Calculated properties

At the r²SCAN+D3(BJ)-ATM level, ScIr2AuB2 (Cmmm) shows a V/N of 13.5 Å³ per atom.

According to r²SCAN+rVV10, HfWS2Te2 (P3m1) (remark: without LO-TO splitting) has a highest-frequency Γ mode without LO–TO splitting of 367 cm^-1.

According to SevenNet-l3i5 (machine-learned potential), EuCoGe3 (I4mm) has a lowest Γ-point phonon frequency excluding acoustic modes (imaginary reported as negative) of 78.72 cm^-1.

At the GGA-PBEsol level, MoW (Amm2) (remark: doubtful) shows a N(E) within ~0.2 eV of EF of 0.509 states/eV per atom.

At the MACE-MPA-0 (machine-learned potential) level, YScO2H2 (P-4m2) shows a G_VRH of 78.97 GPa, a VRH Young's modulus of 202.2 GPa, a C11 of 259.6 GPa, a C12 of 114.6 GPa, a C13 of 88.82 GPa and a C33 of 276.3 GPa.

At the PET-OMAD-S (machine-learned potential) level, MgZn2SeTe2 (P3m1) (+1.2% [0001] uniaxial strain) shows a κl,avg (300 K) of 6.545 W/m·K, a lattice thermal conductivity perpendicular to the c axis at 300 K of 6.509 W/m·K, a lattice thermal conductivity κL along c at 300 K of 6.619 W/m·K and an average lattice thermal conductivity of the isotopically pure crystal at 300 K of 6.750 W/m·K.

At the HSE06 hybrid DFT level, In2Ga5Sb4As3 (Cm) shows a V/N of 27.8 Å³ per atom.

At the HSE06 hybrid DFT level, PtPdSe4 (P21/c) (biaxially strained by +4.5% in the (001) plane) shows a theoretical bandgap energy of 0.00 eV.